* the reaction BH3* → BH2* + H* on Rh(111) precovered with 11.9 F per nm², 1.01 nm² cell: harmonic transition-state theory on RPBE//rev-vdW-DF2 (remark: any barrier to entering the layer is left out) log10(reaction probability per collision from the gas) at 300 °C, site blocking by the layer ignored -5.3
* bond-breaking step (CH₃)₃CNH₂* → (CH₃)₃CNH* + H* on fluorine-precovered molybdenum (110), 10.7 F nm⁻², lateral cell area: 1.12 nm²: harmonic transition-state theory on rev-vdW-DF2 (remark: this method missed its lab check on clean surfaces' barriers; the layer has a lower arrangement that the search missed; the layer rearranges into a higher form than its reference, and a lower one may exist; any barrier to entering the layer is left out; may be too fast, as any rise to the separated fragments isn't counted) log10(reaction probability per collision from the gas) at 300 °C, site blocking by the layer ignored -0.3
* reaction Ru(MeCp)2* → Ru(MeCp)* + (MeCp)* on Ru(0001) precovered with 7.5 CO per nm², lateral cell area: 1.59 nm²: harmonic transition-state theory on r2SCAN+rVV10//rev-vdW-DF2 (remark: the same calculation in rev-vdW-DF2 missed its lab check on clean surfaces' barriers; any barrier to entering the layer is left out; may be too fast, as any rise to the separated fragments isn't counted) log10(reaction probability per collision from the gas) at 300 °C, site blocking by the layer ignored -0.3
* surface reaction HCOOH_ads → COOH_ads + H_ads on Ir(111) with 3.9 × 10¹⁴ cm⁻² of preadsorbed CO, lateral cell area: 1.03 nm²: harmonic transition-state theory on RPBE//rev-vdW-DF2 (remark: any barrier to entering the layer is left out) log10(reaction probability per collision from the gas) at 300 °C, site blocking by the layer ignored -13.8